Computed values

crystal  symmetry  method  result
Mg2Mn(PO4)2  P21/c  HSE06  highest Mn on-site moment magnitude within atom-centered spheres 4.27 μB
rhombohedral Cl$_6$GaNaSn$_2$  R3, No. 146  r²SCAN with spin–orbit coupling  spin-orbit-induced spin splitting in the valence band 4 meV; energy separation of the spin-split conduction bands 91 meV
monoclinic Cl$_8$Mg$_3$Tl$_2$  C2/m, No. 12  r²SCAN+rVV10 shifted to the HSE06 gap  refractive index n$_b$ at 589 nm 1.79; refractive index along the c axis at 589 nm 1.80; RI (589 nm, ⊥ bc plane) 1.85
rhombohedral Al$_2$Br$_8$InTl  R$\bar{3}$, No. 148  r²SCAN shifted to the HSE06 gap with spin–orbit coupling  direct absorption onset at α = 1 μm⁻¹ 3.95 eV; theoretical optical absorption onset relative to E$_g$ 0.04 eV; direct absorption onset at α = 10 μm⁻¹ 4.67 eV; 589 nm absorption coefficient due to k-conserving transitions 0.00 per μm; maximum theoretical PV efficiency for a 0.5-micrometer-thick absorber (direct absorption only) 0.0 %
V5In  Cmmm  r²SCAN with spin–orbit coupling  magnetocrystalline anisotropy coefficient 0.14 MJ/m³; E$_{MCA}$ 0.027 meV per magnetic atom
hexagonal CuGaU  P6$_3$/mmc, No. 194  r²SCAN  highest spin moment in any atom-centred sphere 2.32 μB; energy of the lowest competing magnetic order relative to the lowest altermagnetic order -397 meV per magnetic atom
monoclinic NbS$_6$Ti$_2$  C2/m, No. 12  r²SCAN+rVV10  ρλ along the worst axis 134 ×10⁻¹⁶ Ω m²
Na4Sn2Si3O12  R-3c  r²SCAN  NN Si–O separation 1.62 Å; NN Sn–O separation 2.01 Å; NN Na–O separation 2.43 Å
monoclinic NaSi  C2/c, No. 15  r²SCAN  effective mass of electrons at an angle of 8° to [10$\bar{1}$] 0.34 m0; conduction-band effective mass along b 0.50 m0; effective mass of electrons at an angle of 14° to [101] 0.55 m0
triclinic C$_8$H$_6$ClF$_3$N$_2$O$_4$  P$\bar{1}$, No. 2  r²SCAN+rVV10  energy separation ΔE to the next valence band 0.19 eV
cubic Cr  Im$\bar{3}$m, No. 229  r²SCAN  CIE L* 76; a* value 1; CIELAB b* 0.00; metric chroma C*$_{ab}$ 1
orthorhombic Be$_2$F$_7$H$_4$Li$_2$N  Pnma, No. 62  r²SCAN  magnitude of e²qQ/h at the Be site 0.207 MHz; highest nuclear quadrupole resonance frequency of beryllium 0.112 MHz; main component V$_{zz}$ of the EFG tensor at N -0.36 ×10²¹ V/m²; N quadrupolar asymmetry parameter η$_Q$ 0.43; magnitude of e²qQ/h at the N site 0.176 MHz; highest nuclear quadrupole resonance frequency of nitrogen 0.151 MHz
triclinic B$_2$H$_{10}$In$_2$N$_2$O$_{18}$P$_4$  P$\bar{1}$, No. 2  r²SCAN shifted to the HSE06 gap  RI at 589 nm (vibration direction 39° from b) 1.59; RI at 589 nm (29° from the c axis) 1.60; index of refraction at 589 nm along a principal axis tilted 45° from a 1.61
triclinic CuF$_{12}$Os$_2$  P$\bar{1}$, No. 2  r²SCAN+U+rVV10  ⟨q$_{Bader}$⟩(Cu) 1.49 e; ⟨q$_{Bader}$⟩(Os) 2.76 e; ⟨q$_{Bader}$⟩(F) -0.58 e
trigonal CsFe$_2$I$_8$Li  P$\bar{3}$, No. 147  r²SCAN+U+rVV10  E_above_hull 42 meV per atom; crystallographic density D$_x$ 4.53 g/cc; formation energy with SOC -0.710 eV per atom
NaH2ICl8  C2/m  r²SCAN+rVV10  mean atoms-in-molecules (AIM) basin volume for Na 9.3 Å³; mean atoms-in-molecules (AIM) basin volume for H 3.9 Å³; mean atoms-in-molecules (AIM) basin volume for I 16.9 Å³; mean atoms-in-molecules (AIM) basin volume for Cl 32.3 Å³
orthorhombic CuF$_5$Ga  Immm, No. 71  r²SCAN  conduction-band effective mass along b 7.6 m0; electron effective mass along the c axis 9.4 m0; electron effective mass along [100] 15 m0
Pb2CdO2IBr  Cm  r²SCAN+rVV10 shifted to the HSE06 gap  direct absorption onset at α = 1 μm⁻¹ 3.25 eV; theoretical optical absorption onset relative to E$_g$ 0.27 eV; direct absorption onset at α = 10 μm⁻¹ 3.94 eV; 589 nm absorption coefficient due to k-conserving transitions 0.00 per μm; maximum theoretical PV efficiency for a 0.5-micrometer-thick absorber (direct absorption only) 2.1 %
monoclinic B$_4$Br$_5$La$_4$  C2/m, No. 12  r²SCAN+rVV10  interband imaginary permittivity ε″ at 0.5 eV 19; interband imaginary permittivity ε″ at 0.75 eV 4.4; interband imaginary permittivity ε″ at 1 eV 2.5; interband imaginary permittivity ε″ at 1.25 eV 1.8; interband imaginary permittivity ε″ at 1.5 eV 1.7; interband imaginary permittivity ε″ at 2 eV 3.4
Pd3Cu2Ga4  C2/m  r²SCAN  NN Cu–Cu separation 2.50 Å; NN Cu–Ga separation 2.56 Å; NN Pd–Ga separation 2.58 Å
LuAuSn  F-43m  r²SCAN  dE_g/dP 7.5 meV/GPa; theoretical derivative of the band gap with respect to ln V -0.71 eV; theoretical slope of the minimum direct gap vs. ln(V/V$_0$) -8.50 eV; bulk modulus (K) 95.1 GPa
monoclinic B$_2$F$_8$Pd  C2/m, No. 12  r²SCAN+rVV10  magnetic moment 0.00 μB/atom
KCuBr2F  P21/m  r²SCAN+rVV10 shifted to the HSE06 gap  RI (long-wavelength limit) 1.96; ε$_∞$ 3.85; index of refraction n for 589 nm light 2.28; Δn(λ → ∞) 0.305; Δn at 589 nm 0.823; direct absorption onset at α = 1 μm⁻¹ 2.21 eV
monoclinic BNi$_3$O$_5$  P2/m, No. 10  r²SCAN+U  magnetic moment 0.56 μB/atom